Relaxed structures from a DFT study of these cases:
- a Si vacancy with added 2 H near the interface of Si3N4 on Si(001)
- a Si vacancy near the interface of Si3N4 on Si(001)

They can include metastable forms and reference structures, such as a clean host or a free molecule. Learned potentials proposed many of the starting structures, and made any amorphous part.

A periodic cell (H20N72Si162, charge +2), relaxed in r2SCAN:
254
Lattice="11.5491 0 0 0 11.5491 0 0.5542 0.4135 28.1478" pbc="T T T"
N 6.859 3.55 0.014
N 11.395 5.063 0.102
Si 6.565 8.974 0.064
N 6.549 10.661 0.125
H 0.093 6.028 0.29
N 4.037 3.96 0.46
N 4.152 0.249 0.574
Si 9.711 0.469 0.816
Si 9.918 4.575 0.983
Si 9.723 8.48 0.975
Si 2.482 3.483 1.149
Si 5.642 3.809 1.206
Si 2.546 11.535 1.238
Si 2.82 7.723 1.319
Si 5.638 11.429 1.417
Si 5.214 7.832 1.545
Si 9.973 2.376 2.222
Si 2.13 5.665 2.345
Si 9.77 6.396 2.385
Si 5.892 5.806 2.507
Si 9.636 10.203 2.496
Si 5.999 1.923 2.57
Si 2.168 9.631 2.566
Si 2.276 1.813 2.702
Si 5.718 9.676 2.926
Si 8.044 2.141 3.72
Si 0.19 6.033 3.7
Si 0.21 2.125 3.784
Si 7.879 6.028 3.774
Si 0.108 9.853 3.766
Si 3.975 5.749 3.884
Si 4.158 1.907 4.05
Si 7.828 9.819 3.952
Si 3.843 9.705 4.216
Si 7.943 4.05 5.112
Si 0.2 4.079 5.102
Si 0.176 7.892 5.146
Si 0.182 0.191 5.183
Si 7.906 0.24 5.217
Si 7.86 7.855 5.245
Si 4.062 3.9 5.295
Si 3.96 7.666 5.317
Si 4.018 0.09 5.483
Si 9.85 4.003 6.5
Si 9.827 0.125 6.583
Si 2.081 3.983 6.555
Si 6.038 3.985 6.554
Si 2.034 7.795 6.613
Si 5.942 7.789 6.603
Si 9.817 7.802 6.555
Si 6.027 0.138 6.672
Si 2.028 0.153 6.677
Si 9.843 2.09 7.893
Si 9.832 5.873 7.93
Si 9.823 9.715 7.94
Si 2.062 2.099 7.972
Si 5.997 2.094 7.965
Si 2.075 5.872 7.956
Si 5.986 5.874 7.963
Si 2.086 9.717 7.964
Si 5.987 9.708 7.966
Si 4.032 2.082 9.279
Si 7.944 2.074 9.281
Si 11.713 2.077 9.332
Si 0.183 5.849 9.33
Si 7.915 5.844 9.311
Si 4.028 5.877 9.286
Si 0.185 9.675 9.336
Si 4.038 9.706 9.294
Si 7.904 9.671 9.327
Si 11.747 11.649 10.607
Si 4.046 11.662 10.58
Si 7.917 11.672 10.581
Si 7.885 3.94 10.72
Si 4.019 3.978 10.676
Si 11.741 3.97 10.734
Si 7.919 7.733 10.702
Si 11.759 7.74 10.723
Si 4.047 7.772 10.68
Si 9.832 11.614 11.943
Si 2.133 11.657 11.939
Si 5.982 11.679 11.906
Si 5.977 7.681 12.04
Si 5.919 3.898 12.061
Si 2.137 3.967 12.094
Si 9.821 4.002 12.075
Si 2.146 7.729 12.096
Si 9.839 7.714 12.087
Si 6.113 9.727 13.166
Si 9.761 1.988 13.256
Si 9.844 9.713 13.329
Si 2.161 9.754 13.298
Si 5.787 1.941 13.405
Si 2.143 1.979 13.357
Si 5.944 5.756 13.498
Si 2.181 5.823 13.572
Si 9.832 5.852 13.566
Si 4.215 9.738 14.435
Si 7.818 1.949 14.533
Si 11.723 2.016 14.59
Si 7.929 9.662 14.663
Si 11.794 9.706 14.686
Si 7.849 5.769 14.894
Si 11.795 5.867 14.944
Si 3.881 1.844 14.957
Si 4.104 5.662 15.023
Si 4.38 7.897 15.793
Si 11.316 11.685 15.829
Si 7.814 11.645 15.907
Si 7.838 3.683 16.069
Si 11.705 3.779 16.109
Si 7.889 7.789 16.129
Si 0.394 7.915 16.196
Si 3.991 11.272 16.181
Si 3.969 3.636 16.578
Si 2.622 8.565 17.044
H 9.72 9.763 17.118
N 2.741 10.345 17.11
Si 9.619 0.72 17.307
Si 9.771 3.187 17.291
Si 9.85 8.272 17.285
Si 6.034 8.407 17.439
H 1.911 10.839 17.425
Si 6.018 11.576 17.428
Si 6.146 3.144 17.642
Si 1.78 3.405 17.777
N 6.133 10.003 18.192
H 2.217 1.113 18.321
N 6.262 1.471 18.464
N 2.932 7.614 18.489
N 1.571 1.825 18.64
H 6.392 6.473 18.694
N 5.787 7.292 18.744
H 11.739 7.487 18.789
N 9.768 4.058 18.861
N 6.61 4.309 18.914
N 1.283 4.656 18.941
H 6.818 9.957 18.954
N 3.992 5.17 19.417
Si 4.263 6.889 19.394
Si 1.501 7.567 19.427
Si 9.85 11.23 19.42
N 11.109 9.974 19.479
Si 9.751 8.731 19.598
Si 8.189 4.095 19.663
Si 11.285 4.358 19.761
Si 0.687 1.491 20.123
N 8.718 10.111 20.114
Si 6.397 1.698 20.219
Si 5.323 4.319 20.162
Si 2.434 5.043 20.242
N 10.587 0.936 20.256
N 1.875 8.957 20.448
Si 0.917 10.244 20.376
H 9.972 1.672 20.598
N 7.801 2.65 20.612
N 5.072 2.723 20.674
N 0.42 3.041 20.671
N 1.764 6.543 20.729
H 3.965 10.386 20.913
N 9.245 7.809 20.975
N 1.471 11.686 21.013
N 8.361 5.09 21.07
H 6.08 8.674 21.11
N 4.212 7.247 21.175
N 10.932 5.189 21.27
N 5.992 0.61 21.527
Si 2.656 7.843 21.517
N 5.753 5.113 21.64
H 6.509 5.784 21.578
Si 8.317 9.258 21.622
Si 9.548 6.208 21.677
N 6.597 9.276 21.75
N 3.028 4.496 21.79
N 3.973 10.495 21.928
Si 8.264 3.637 21.994
Si 11.212 3.608 22.069
Si 4.896 1.86 22.171
Si 4.286 5.762 22.208
Si 5.696 10.633 22.327
N 3.176 1.68 22.377
N 9.763 2.845 22.373
Si 2.686 11.589 22.362
Si 2.487 3.212 22.828
H 11.565 9.02 22.782
H 10.997 11.741 22.83
N 11.296 8.076 23.048
N 2.393 8.185 23.088
N 0.805 3.121 23.209
N 8.957 9.59 23.229
N 9.283 6.472 23.41
N 7.971 3.865 23.705
N 5.442 2.086 23.823
Si 9.803 8.128 23.848
N 10.889 11.561 23.827
N 8.221 0.999 23.86
Si 9.091 2.477 23.907
N 4.217 6.012 23.909
Si 1.102 7.498 23.915
N 2.11 10.91 23.872
N 6.057 10.874 24.024
N 1.354 5.857 24.076
H 4.446 7.967 24.231
Si 9.216 11.131 24.193
Si 2.68 9.302 24.349
N 3.08 3.602 24.362
Si 6.589 0.935 24.465
H 0.6 5.359 24.549
Si 8.38 5.378 24.485
N 4.313 8.867 24.684
Si 11.984 2.81 24.839
Si 2.821 5.273 24.752
Si 0.781 11.6 24.815
N 7.037 6.356 24.883
Si 5.489 5.695 25.022
N 10.277 2.576 25.056
Si 4.455 2.85 25.071
N 1.404 8.488 25.317
Si 5.566 9.808 25.306
N 1.281 1.548 25.54
N 10.09 8.44 25.56
N 5.23 4.192 25.785
N 11.945 4.151 25.898
N 8.796 10.875 25.858
N 9.11 4.936 26.007
N 6.575 1.058 26.203
Si 10.305 3.779 26.247
N 11.864 10.755 26.165
N 3.916 1.777 26.31
N 6.982 8.878 26.287
Si 11.661 9.073 26.273
Si 8.813 9.264 26.367
N 2.808 5.391 26.489
Si 6.766 7.118 26.454
N 4.733 10.624 26.516
N 5.187 6.567 26.571
Si 7.996 0.423 27.046
Si 5.028 0.678 27.003
Si 2.3 1.76 26.951
H 4.059 10.07 27.029
Si 4.438 5.108 27.076
Si 1.414 4.622 27.167
H 10.25 3.276 27.617
Si 8.577 5.113 27.684
N 7.786 6.613 27.694
Si 11.995 11.102 27.847
N 9.042 1.349 27.912
N 2.051 3.223 27.938
H 2.995 8.31 28.034
N 11.612 9.264 28.035
N 2.033 11.916 27.993
H 7.762 2.999 28.11
H 8.381 7.338 28.085
N 8.847 9.03 28.072

A periodic cell (H20N72Si162, charge +2), relaxed in r2SCAN:
254
Lattice="11.5491 0 0 0 11.5491 0 0.5542 0.4135 28.1478" pbc="T T T"
N 6.867 3.531 0.029
Si 6.567 8.952 0.046
N 11.408 5.028 0.108
N 6.567 10.641 0.133
H 0.095 6.001 0.265
N 4.042 3.935 0.47
N 4.162 0.221 0.581
Si 9.724 0.455 0.799
Si 9.925 4.557 0.98
Si 9.726 8.47 0.967
Si 2.485 3.458 1.147
Si 5.645 3.797 1.213
Si 2.554 11.519 1.24
Si 2.815 7.721 1.324
Si 5.65 11.412 1.418
Si 5.212 7.83 1.542
Si 9.969 2.367 2.224
Si 2.126 5.66 2.345
Si 9.77 6.39 2.381
Si 5.886 5.805 2.507
Si 9.635 10.197 2.491
Si 5.996 1.915 2.579
Si 2.163 9.628 2.578
Si 2.272 1.805 2.711
Si 5.716 9.668 2.934
Si 8.038 2.155 3.726
Si 0.184 6.045 3.699
Si 0.205 2.139 3.789
Si 7.873 6.045 3.77
Si 0.098 9.873 3.768
Si 3.968 5.763 3.887
Si 7.824 9.841 3.953
Si 4.151 1.923 4.057
Si 3.837 9.726 4.222
Si 0.182 4.101 5.113
Si 7.928 4.072 5.117
Si 0.163 7.913 5.146
Si 0.164 0.214 5.192
Si 7.893 0.262 5.226
Si 7.851 7.875 5.244
Si 4.048 3.919 5.303
Si 3.952 7.684 5.321
Si 4.004 0.111 5.494
Si 9.826 4.043 6.514
Si 9.808 0.166 6.596
Si 2.063 4.019 6.562
Si 6.023 4.019 6.561
Si 2.018 7.837 6.612
Si 5.932 7.827 6.603
Si 9.803 7.847 6.555
Si 2.009 0.191 6.684
Si 6.012 0.173 6.68
Si 9.811 2.134 7.913
Si 9.811 5.929 7.939
Si 9.805 9.758 7.949
Si 2.035 2.138 7.98
Si 5.973 2.13 7.976
Si 2.054 5.918 7.957
Si 5.966 5.914 7.967
Si 5.967 9.746 7.972
Si 2.064 9.757 7.969
Si 4.003 2.135 9.286
Si 7.906 2.128 9.308
Si 11.684 2.134 9.342
Si 4.004 5.941 9.285
Si 7.89 5.922 9.317
Si 11.708 5.914 9.336
Si 7.88 9.726 9.334
Si 11.712 9.731 9.346
Si 4.014 9.758 9.298
Si 4.01 0.166 10.585
Si 7.888 0.168 10.605
Si 11.715 0.161 10.618
Si 3.988 4.045 10.67
Si 7.872 4.021 10.721
Si 11.715 4.037 10.737
Si 4.008 7.833 10.69
Si 7.877 7.81 10.727
Si 11.728 7.804 10.737
Si 2.1 0.182 11.948
Si 5.935 0.199 11.919
Si 5.897 4.048 12.035
Si 9.803 11.659 11.966
Si 2.109 4.059 12.091
Si 9.8 4.055 12.086
Si 2.113 7.808 12.115
Si 5.919 7.782 12.073
Si 9.798 7.772 12.094
Si 6.016 9.823 13.235
Si 9.792 2.036 13.277
Si 2.15 2.072 13.342
Si 5.854 2.085 13.322
Si 2.078 9.839 13.319
Si 9.806 9.756 13.354
Si 5.869 5.875 13.535
Si 2.135 5.908 13.589
Si 9.779 5.907 13.564
Si 7.832 2.017 14.531
Si 4.076 9.911 14.528
Si 11.753 2.054 14.613
Si 7.868 9.704 14.672
Si 11.734 9.726 14.736
Si 3.978 2.16 14.843
Si 7.792 5.819 14.892
Si 11.732 5.921 14.933
Si 4.028 5.871 15.091
Si 7.83 11.698 15.891
Si 11.384 11.722 15.897
Si 4.138 8.132 15.952
Si 4.21 11.707 15.998
Si 7.833 3.74 16.079
Si 11.695 3.842 16.089
Si 7.744 7.827 16.128
Si 11.861 7.915 16.242
Si 3.974 3.81 16.599
H 9.592 9.738 17.1
Si 9.623 0.77 17.311
Si 9.777 3.222 17.284
Si 9.721 8.241 17.257
Si 2.414 8.671 17.376
Si 5.906 8.488 17.467
Si 6.043 11.666 17.454
Si 6.15 3.215 17.658
Si 1.774 3.436 17.739
H 1.993 1.061 18.036
N 2.181 10.191 18.099
H 11.393 9.839 18.168
N 6.103 10.09 18.194
N 6.286 1.532 18.468
N 1.53 1.842 18.501
N 2.787 7.407 18.534
N 5.67 7.343 18.741
H 6.378 6.614 18.788
N 9.788 4.04 18.871
N 6.631 4.332 18.95
H 11.589 7.27 18.909
N 1.29 4.624 18.953
H 6.741 10.029 18.991
N 11.219 9.973 19.166
N 3.997 5.096 19.445
Si 4.18 6.826 19.411
Si 9.935 11.226 19.396
Si 1.376 7.385 19.533
Si 9.8 8.681 19.575
Si 1.476 10.226 19.64
Si 8.211 4.083 19.68
Si 11.312 4.288 19.776
Si 0.801 1.422 20.053
Si 6.421 1.695 20.238
Si 5.346 4.304 20.204
N 8.893 10.089 20.169
N 10.712 0.845 20.291
Si 2.441 4.946 20.287
N 1.641 8.812 20.52
N 7.83 2.628 20.613
H 10.11 1.557 20.704
N 5.103 2.704 20.705
N 0.489 2.965 20.667
N 1.693 11.589 20.712
N 1.734 6.401 20.832
H 4.056 10.304 20.855
N 9.314 7.763 20.967
N 8.386 5.06 21.093
H 6.146 8.628 21.083
N 4.161 7.199 21.177
N 10.947 5.094 21.289
N 6.011 0.572 21.518
Si 2.59 7.793 21.517
H 6.517 5.788 21.613
Si 8.39 9.223 21.625
N 5.765 5.113 21.671
Si 9.595 6.157 21.696
N 6.665 9.256 21.696
N 3.071 4.408 21.82
N 4.013 10.405 21.872
Si 8.305 3.595 21.999
Si 11.251 3.515 22.064
Si 4.894 1.804 22.173
Si 4.276 5.734 22.222
Si 2.678 11.491 22.213
Si 5.723 10.581 22.299
N 3.179 1.594 22.372
N 9.79 2.769 22.371
H 11.604 8.804 22.532
Si 2.51 3.126 22.844
H 11.035 11.568 22.805
N 11.314 7.978 23.045
N 2.418 8.106 23.108
N 0.826 3.052 23.223
N 8.989 9.544 23.241
N 9.288 6.432 23.421
N 8.007 3.816 23.707
N 5.453 2.039 23.824
Si 9.836 8.086 23.849
N 2.104 10.854 23.783
N 10.904 11.533 23.815
N 8.233 0.948 23.86
Si 9.114 2.418 23.906
N 4.218 5.968 23.926
Si 1.119 7.44 23.926
N 6.07 10.824 24.006
N 1.363 5.798 24.095
Si 9.244 11.091 24.192
H 4.435 7.924 24.256
Si 2.679 9.265 24.315
N 3.093 3.542 24.379
Si 6.6 0.885 24.452
H 0.6 5.295 24.54
Si 8.391 5.336 24.485
N 4.312 8.837 24.686
Si 11.994 2.752 24.849
Si 2.829 5.215 24.756
Si 0.816 11.55 24.773
N 7.044 6.311 24.889
Si 5.496 5.653 25.025
N 10.285 2.521 25.072
Si 4.475 2.805 25.076
N 1.419 8.445 25.32
Si 5.569 9.773 25.293
N 1.307 1.494 25.535
N 10.111 8.399 25.565
N 5.246 4.149 25.796
N 11.952 4.093 25.91
N 8.824 10.841 25.863
N 9.118 4.896 26.012
N 11.908 10.719 26.145
N 6.588 1.01 26.195
N 3.936 1.739 26.321
Si 10.31 3.734 26.252
N 6.993 8.846 26.287
Si 11.68 9.041 26.264
Si 8.831 9.227 26.362
N 2.818 5.345 26.496
Si 6.773 7.082 26.451
N 4.758 10.584 26.526
N 5.196 6.529 26.578
Si 2.316 1.722 26.944
Si 5.045 0.638 27.004
H 4.038 10.046 26.989
Si 8.012 11.941 27.038
Si 4.447 5.07 27.077
Si 1.422 4.58 27.168
H 10.251 3.263 27.635
Si 8.586 5.088 27.682
N 7.793 6.587 27.698
Si 12.011 11.078 27.825
N 9.046 1.329 27.909
N 2.061 3.184 27.944
H 2.985 8.316 28.042
N 11.615 9.251 28.03
N 2.046 11.888 28
H 7.76 2.977 28.118
H 8.391 7.314 28.081
N 8.851 9.004 28.071

A periodic cell (H20N72Si162), relaxed in r2SCAN:
254
Lattice="11.5491 0 0 0 11.5491 0 0.5542 0.4135 28.1478" pbc="T T T"
N 6.867 3.534 0.031
Si 6.569 8.953 0.038
N 11.408 5.03 0.105
N 6.566 10.641 0.126
H 0.107 5.998 0.275
N 4.042 3.934 0.472
N 4.161 0.223 0.577
Si 9.721 0.46 0.795
Si 9.924 4.562 0.982
Si 9.726 8.474 0.965
Si 2.484 3.457 1.148
Si 5.645 3.797 1.215
Si 2.552 11.516 1.236
Si 2.817 7.718 1.322
Si 5.65 11.411 1.413
Si 5.214 7.832 1.539
Si 9.968 2.368 2.217
Si 2.125 5.659 2.344
Si 9.771 6.393 2.377
Si 5.884 5.806 2.508
Si 9.634 10.205 2.483
Si 5.994 1.913 2.577
Si 2.162 9.63 2.571
Si 2.267 1.799 2.705
Si 5.716 9.671 2.928
Si 8.037 2.153 3.724
Si 0.183 6.048 3.702
Si 0.2 2.139 3.788
Si 7.873 6.044 3.77
Si 0.098 9.872 3.767
Si 3.964 5.764 3.887
Si 7.825 9.838 3.949
Si 4.145 1.921 4.053
Si 3.837 9.725 4.215
Si 0.178 4.098 5.111
Si 7.926 4.069 5.114
Si 0.162 7.915 5.145
Si 0.161 0.212 5.192
Si 7.89 0.259 5.222
Si 7.848 7.877 5.241
Si 4.041 3.916 5.298
Si 3.942 7.691 5.316
Si 3.999 0.11 5.489
Si 9.822 4.043 6.516
Si 9.804 0.164 6.598
Si 2.058 4.017 6.563
Si 6.014 4.017 6.555
Si 2.016 7.834 6.615
Si 5.923 7.827 6.594
Si 9.802 7.843 6.557
Si 2.007 0.188 6.687
Si 6.006 0.171 6.678
Si 9.804 2.132 7.916
Si 5.956 5.917 7.95
Si 9.804 5.928 7.939
Si 2.031 2.137 7.984
Si 5.967 2.13 7.972
Si 2.048 5.917 7.958
Si 5.961 9.742 7.969
Si 2.058 9.754 7.975
Si 9.798 9.755 7.951
Si 4.001 2.135 9.291
Si 7.896 2.127 9.31
Si 11.679 2.132 9.348
Si 4.003 5.938 9.283
Si 7.869 5.923 9.304
Si 11.705 5.912 9.337
Si 7.871 9.722 9.335
Si 4.011 9.756 9.304
Si 11.707 9.728 9.353
Si 4.005 0.165 10.592
Si 7.877 0.163 10.604
Si 11.703 0.159 10.628
Si 3.987 4.049 10.676
Si 7.855 4.036 10.706
Si 11.707 4.039 10.742
Si 4.008 7.827 10.695
Si 7.867 7.797 10.722
Si 11.718 7.798 10.743
Si 5.93 0.19 11.931
Si 2.095 0.181 11.956
Si 9.782 11.658 11.969
Si 5.892 4.044 12.051
Si 2.107 4.06 12.096
Si 9.771 4.068 12.066
Si 2.112 7.803 12.117
Si 5.92 7.78 12.085
Si 9.781 7.767 12.096
Si 9.769 2.065 13.24
Si 2.116 2.078 13.349
Si 5.85 2.075 13.34
Si 9.799 9.739 13.347
Si 2.055 9.829 13.32
Si 6.019 9.819 13.26
Si 2.131 5.907 13.602
Si 5.883 5.873 13.556
Si 9.789 5.903 13.574
Si 7.834 2.009 14.538
Si 4.059 9.887 14.534
Si 11.681 2.056 14.563
Si 7.876 9.702 14.694
Si 11.699 9.748 14.717
Si 3.955 2.152 14.855
Si 7.812 5.826 14.919
Si 11.738 5.933 14.965
Si 4.035 5.876 15.1
Si 7.895 11.702 15.914
Si 11.601 11.742 15.935
Si 4.152 8.13 15.986
Si 4.245 11.69 15.992
Si 7.864 3.728 16.087
Si 11.703 3.82 16.082
Si 7.812 7.832 16.169
Si 0.332 7.956 16.247
Si 3.981 3.809 16.606
H 1.372 11.781 16.612
H 9.627 9.784 17.093
Si 9.722 0.7 17.314
Si 9.803 3.17 17.296
Si 9.789 8.304 17.31
Si 2.421 8.668 17.412
Si 5.946 8.48 17.475
Si 6.092 11.655 17.455
Si 6.171 3.207 17.655
Si 1.785 3.432 17.749
H 2.071 1.088 18.123
N 6.164 10.084 18.197
N 2.235 10.157 18.173
N 6.305 1.526 18.473
N 2.79 7.363 18.536
N 1.625 1.879 18.583
N 5.672 7.335 18.746
H 6.407 6.641 18.848
N 9.8 4.019 18.881
N 1.295 4.631 18.948
H 11.599 7.242 18.94
H 6.89 10.033 18.923
N 6.642 4.322 18.953
Si 4.184 6.807 19.411
N 11.208 9.923 19.411
Si 10.01 11.176 19.428
N 4.007 5.074 19.454
Si 1.388 7.368 19.552
Si 9.903 8.742 19.613
Si 1.386 10.175 19.646
Si 8.224 4.079 19.681
Si 11.323 4.297 19.778
Si 0.819 1.429 20.085
N 8.819 10.105 20.126
Si 6.436 1.685 20.242
Si 5.358 4.286 20.203
N 10.713 0.902 20.266
Si 2.446 4.921 20.29
H 10.074 1.665 20.46
N 1.682 8.78 20.545
N 7.834 2.634 20.629
N 5.109 2.688 20.703
N 0.511 2.99 20.687
N 1.669 11.569 20.733
N 1.752 6.372 20.85
H 4.026 10.236 20.871
N 9.329 7.786 20.978
H 6.156 8.656 21.047
N 8.388 5.072 21.088
N 4.181 7.17 21.188
N 10.944 5.11 21.288
N 6.016 0.565 21.525
Si 2.609 7.766 21.527
H 6.519 5.775 21.608
Si 8.388 9.237 21.587
N 5.781 5.085 21.679
Si 9.594 6.18 21.683
N 6.659 9.237 21.716
N 3.086 4.386 21.829
N 4.013 10.396 21.881
Si 8.301 3.615 22.005
Si 11.252 3.534 22.069
Si 4.889 1.792 22.166
Si 4.288 5.709 22.22
Si 2.665 11.476 22.194
Si 5.722 10.571 22.292
N 3.177 1.58 22.378
N 9.789 2.81 22.392
H 11.615 8.751 22.451
Si 2.509 3.113 22.846
H 11.035 11.583 22.798
N 11.326 7.987 23.052
N 2.438 8.086 23.122
N 0.824 3.057 23.233
N 8.986 9.559 23.228
N 9.285 6.442 23.418
N 7.992 3.827 23.718
N 5.45 2.037 23.822
Si 9.835 8.103 23.826
N 2.105 10.846 23.788
N 10.904 11.545 23.809
N 8.232 0.957 23.86
Si 9.109 2.431 23.909
N 4.226 5.953 23.927
Si 1.125 7.44 23.928
N 6.07 10.823 24.005
N 1.365 5.797 24.103
Si 9.243 11.095 24.176
H 4.444 7.928 24.25
Si 2.683 9.261 24.314
Si 6.598 0.885 24.444
N 3.091 3.534 24.385
H 0.6 5.29 24.538
Si 8.396 5.347 24.481
N 4.315 8.83 24.7
Si 2.832 5.209 24.753
Si 0.815 11.546 24.763
Si 11.986 2.748 24.85
N 7.045 6.313 24.895
Si 5.5 5.645 25.026
N 10.278 2.521 25.083
Si 4.476 2.801 25.073
N 1.422 8.441 25.328
Si 5.57 9.775 25.289
N 1.302 1.491 25.536
N 10.111 8.404 25.553
N 5.249 4.143 25.8
N 11.951 4.089 25.914
N 8.822 10.845 25.855
N 9.122 4.905 26.015
N 11.902 10.721 26.14
N 6.586 1.011 26.191
N 3.934 1.736 26.32
Si 10.309 3.737 26.255
N 6.994 8.846 26.288
Si 11.678 9.042 26.256
Si 8.834 9.231 26.352
N 2.82 5.34 26.496
Si 6.773 7.082 26.452
N 4.761 10.583 26.527
N 5.198 6.523 26.583
Si 2.314 1.72 26.94
Si 5.045 0.637 27.002
H 4.037 10.045 26.984
Si 8.011 11.942 27.031
Si 4.448 5.065 27.077
Si 1.423 4.579 27.167
H 10.252 3.271 27.638
Si 8.587 5.092 27.683
N 7.792 6.59 27.702
Si 12.007 11.08 27.817
N 9.04 1.333 27.904
N 2.061 3.182 27.944
H 2.987 8.312 28.04
N 11.613 9.255 28.026
N 2.045 11.885 27.994
H 7.763 2.981 28.121
H 8.395 7.318 28.075
N 8.853 9.006 28.063
